DFT-PBEsol predicts that the (11-20) surface of GaAlBi2 (R3m) (4.5 Å film) has an E_surf of 0.38 J/m2.